Computed values

DFT-r2SCAN predicts that Ba3In2MoO9 in Immm has a Ba a-axis RMS displacement at 298 K of 0.085 Å, a root mean square displacement (RMSD) of Ba along the crystallographic b axis at 298 K of 0.084 Å, a square root of the c-axis mean-square displacement (MSD) of Ba at 298 K of 0.085 Å, an In a-axis RMS displacement at 298 K of 0.060 Å, a root mean square displacement (RMSD) of In along the crystallographic b axis at 298 K of 0.061 Å and a square root of the c-axis mean-square displacement (MSD) of In at 298 K of 0.060 Å.